DFT (PBEsol) gives polar orthorhombic Hf0.5Zr0.5O2 (space group 29) with cation-site Li at 6.25% and compensating O vacancies on 4.69% of the O sublattice (0 GPa, Hf15Zr15Li2O61 quasirandom supercell, single configuration) (remark: not checked against measurements; the polar phase is strongly distorted) a direction-averaged optical permittivity of 5.11. PBEsol on r2SCAN geometries predicts that Al diffusing by the vacancy mechanism in NiSi2 (No. 225) (Si-site species + V_Si pair, chemical-potential range cut off by elemental precipitation or spontaneous vacancies, stability against other compounds not imposed) (remark: the same calculation in r2SCAN missed its lab check; an upper bound; diffusion in real samples may be far faster) has an activation energy of diffusion with equilibrium vacancies, Ni-rich of 1.38 eV and an activation energy of diffusion with equilibrium vacancies, Si-rich of 2.06 eV. r2SCAN on HSE06 geometries predicts that Fe on B's site in BN (F-43m) (charge 0, spin 5/2, about Td symmetry, nucleus: B with 4 N at 1.56 Å, 3.61 Å from the atom with the most spin, mean of 6 alike) (remark: in a test radical the isotropic part was over 25% off the all-electron value) has an isotropic hyperfine parameter a for ¹¹B of -0.05 MHz and a b(¹¹B) (A∥ = a + 2b) of 0.52 MHz. r2SCAN-D4/SMD//B3LYP-D4 gives the aqueous cleavage of the Si-N bond of Si(NH2)F2-NHSiH3 (a cluster model of silicon nitride) by H2PO4⁻ (3 further explicit waters, etchant at 1 mol/L, associative path) (remark: this method missed its lab check; probably overstates the barrier, as another protonated group would leave first; ωB97M-V's Si-N barriers are far below those from measured etch rates) a Δ‡G at 25 °C (greatest increase from the reactants or any preceding local minimum) of 35.3 kJ/mol and a base-10 logarithm of the per-bond Eyring rate in s⁻¹ at 25 °C and an etchant concentration of 1 mol L⁻¹ of 6.6. r2SCAN+rVV10 gives a Ca dopant on a Ge site (Ca_{Ge}) in cristobalite-like GeSe2 (No. 122) a Bader charge on Ca for defect charge state q = 0 of 1.48 e and a Bader charge on Ca for defect charge state q = -2 of 1.47 e. BEEF-vdW on rescaled rev-vdW-DF2 geometries predicts that outward diffusion of O at the Ru(10-11) surface (the most weakly bound atom of an adsorbed layer of 4.5 O atoms/nm² (3 per cell), with the others left on the surface, from its most stable site up to 2.15 Å deep to that on the surface) (remark: not checked against measurements) has an overall barrier height excluding zero-point energy of 0.29 eV. RPBE ΔSCF on r2SCAN+rVV10 geometries gives a Si atom (in SiH3; bonded to 3 H, and to N of the surface) of the adsorbed product of the step Si2H6 → SiH3* + SiH3* on pristine TiN (100) facet (surface concentration Γ = 0.86 nm⁻²) (remark: its lab check passed, but had no case like this; the product may have lower forms) a Si 2p3/2 core-level binding energy relative to EF (calibrated against one experimental peak) of 101.69 eV. harmonic transition-state theory on rev-vdW-DF2 predicts that SiH3OC(CH3)(CHC(CH3)(O))* → SiH3* + acac* on Ir(100) (acac: acetylacetonate) (remark: this method missed its lab check on barriers; the path may rise further; it probably has a faster way to split; only an estimate, as no saddle converged; a reactant or product has no intact minimum; further bonds break past the saddle) has a log10 of the reactive sticking coefficient at 300 °C of 0.0. HSE06 on r2SCAN geometries predicts that an O atom (bonded to 1 In and 3 Zn; 3.52 Å from the defect) at an O vacancy (charge 0; the missing O was bonded to 2 In and 2 Zn; nearest metals Zn at 1.5 Å, Zn at 1.6 Å, In at 2.3 Å, In at 2.6 Å and Zn at 2.9 Å) in amorphous In-Zn-O with In:Zn = 1:2 (remark: such values missed their lab check; a learned potential made the glass) has a ¹⁷O QCC (C_Q) of 3.68 MHz. optB86b-vdW gives monolayer HfSSe on monolayer SnS2, Se-Hf-S from the bottom, in AbC CbA stacking (stacking listed bottom to top, anions in uppercase, layers strained to a common in-plane lattice constant) (remark: not checked against measurements) a potential step (top vacuum minus bottom vacuum) of -44.2 mV. r2SCAN on PBEsol geometries gives randomly placed As atoms on Al sites in Al (No. 225) (concentration of 2.9 per 100 host sites) an electronic density of states at the Fermi energy, N(EF) of 0.38 states/(eV atom). PBE0-D3(BJ)//ωB97X-D3(BJ) gives the gas-phase dissociative ionization e⁻ + SnH2(NMe2)2 → SnH2(NMe2) + NMe2⁺ (rearranged) + 2 e⁻ (remark: not checked against measurements) a thermochemical threshold Eth(0 K) of 8.17 eV. rev-vdW-DF2 gives TaCl5 adsorbed on I-precovered (6.5 nm⁻²) Si-terminated TaSi2(10-12) (simulation cell of 1.53 nm² in the surface plane) (remark: this method missed its lab check on clean surfaces; the surface itself rearranges; an adsorbed state may be short-lived; the search may have missed a lower arrangement of the layer; the clean surface was searched harder than the layer; it binds differently on the clean surface) a change in E_ads with respect to the pristine surface (positive = less strongly bound) of 1.29 eV. binary-encounter-Bethe (BEB) theory on Hartree-Fock orbitals with an ωB97M-V threshold predicts that gaseous ZrH(NHMe)3 (name: hydridotris(methylamido)zirconium) (remark: not checked against measurements) has a total electron ionization cross section at 10 eV of 0.485 Å², a total electron ionization cross section at 12 eV of 1.68 Å² and a total electron ionization cross section at 15 eV of 3.75 Å². r2SCAN+rVV10 predicts that Ce-alloyed polar Pca2₁ HfO2 with Ce on 6.25% of cation sites (polar-phase (001) in-plane lattice, ε∥ = +3%, this phase in its lowest-energy epitaxial orientation, single quasirandom Hf30Ce2O64 supercell) (remark: not checked against measurements) has a calculated Eg (counting any defect levels) of 2.28 eV. transition-state theory with Eckart tunneling on r2SCAN-D4//ωB97X-D3(BJ) gives the gas-phase abstraction MoH2(EtCp)2 + CH3 → MoH(EtCp)2 + CH4 (remark: not checked against measurements) a log10 k at 100 °C (high-pressure limit, k in cm³ molecule⁻¹ s⁻¹) of -13.3, a log10 k at 200 °C (high-pressure limit, k in cm³ molecule⁻¹ s⁻¹) of -13.2, a log10 k at 300 °C (high-pressure limit, k in cm³ molecule⁻¹ s⁻¹) of -13.1 and a log10 k at 400 °C (high-pressure limit, k in cm³ molecule⁻¹ s⁻¹) of -13.0. G0W0@ωB97X-D3(BJ)//ωB97X-D3(BJ) predicts that gaseous Si(OMe)3(dmp) (name: (3-dimethylaminopropyl)trimethoxysilane) has an ionisation energy of occupied level 7, counted from the highest, degenerate levels grouped of 12.1 eV, an ionisation energy of occupied level 8, counted from the highest, degenerate levels grouped of 12.3 eV, an ionisation energy of occupied level 9, counted from the highest, degenerate levels grouped of 12.8 eV, an ionisation energy of occupied level 10, counted from the highest, degenerate levels grouped of 13.3 eV, an ionisation energy of occupied level 11, counted from the highest, degenerate levels grouped of 13.7 eV and an ionisation energy of occupied level 12, counted from the highest, degenerate levels grouped of 14.2 eV. HSE06 hybrid DFT predicts that a H dopant on an As site (H_{As}) in ordered AlSb0.5As0.5 (No. 115) (atomically ordered alloy) (remark: a charge may not be stable; a further charge may be stable) has a lowest stable charge state of -2 e. r2SCAN+rVV10 predicts that the reaction Ti(NMe2)4 → Ti(NMe2)3* + NMe2* (dissociative adsorption) on clean monoclinic ZrO2 (-111) surface (periodic cell with a 1.33 nm² cross section) (remark: not checked against measurements) has a ΔE_ads of the pre-reaction complex (negative when bound) of -3.03 eV, a relative energy of the product (non-interacting reactants taken as zero) of -2.24 eV and a reaction energy referenced to the separated reactants, for the most favourable site found of -3.58 eV. HSE06-D3//r2SCAN+rVV10 gives CF2 adsorbed on 4H-SiC(000-1), with one H on each top C atom (coverage 1.02 per nm², reacted: CHF2 (with H from the surface, on C)) (remark: not checked against measurements; other products may be lower) an adsorption energy of the reacted state relative to the gas-phase molecule (negative if exothermic) of -2.76 eV. RPBE//rev-vdW-DF2 gives CH3OH* decomposition into CH3* and OH* on the Rh(211) surface carrying 1.7 acac groups per nm² (1.78 nm² cell, acac: acetylacetonate) (remark: not checked against measurements) a ΔEr (each adsorbed species calculated separately) of -0.50 eV. PBEsol with a finer k-mesh on r2SCAN+rVV10 geometries gives a wurtzite Al0.86Sc0.14N(0001) film sandwiched between two Ir(111) electrodes under short-circuit boundary conditions (thickness 8 cation planes, cation-ordered alloy (zigzag chains of the less abundant cation), fcc-Ir strained in plane to the ferroelectric, atomically sharp interfaces, monodomain) (remark: the same calculation in r2SCAN+rVV10 missed its lab check; includes any change in the interface's bonding) a ΔφBn on switching P from pointing toward the electrode to pointing away from it of -0.29 eV. r2SCAN+rVV10 gives the band of the O-H stretch of OH bonded to Ga (2 modes per cell) on GaN(0001) with 0.75 ML OH and 0.25 ML H2O on the top-layer Ga atoms (lateral cell size 1.0 nm²) (remark: the slab has an unscreened polarization field) an intensity-weighted average harmonic wavenumber of 3751 cm⁻¹, an anharmonic frequency (Morse estimate) of 3563 cm⁻¹ and a harmonic frequency of the deuterated isotopologue (D replacing H) of 2730 cm⁻¹. HSE06 ΔSCF on r2SCAN geometries predicts that an In atom (with a share of the trapped electrons; neighbours O at 2.18, 2.19, 2.19, 2.21 and 2.53 Å; nearest metal In at 2.86 Å; 3.7 Å from the defect) at interstitial H (charge -1; as a hydroxyl; nearest metals Ga at 2.5 Å, Ga at 2.6 Å, Ga at 2.8 Å, Ga at 3.0 Å and Ga at 3.2 Å) in amorphous In-Ga-O with In:Ga = 1:5 (remark: not checked against measurements; a learned potential made the glass; metals trap two of the electrons, and in HSE06 such forms are almost never as stable as charge +1; includes a lasting rearrangement of the glass; without the cell's charged background, about 0.2 eV higher per unit of positive charge) has an In 3d core-level shift (CLS) from the mean In binding energy in the pristine film of -0.37 eV.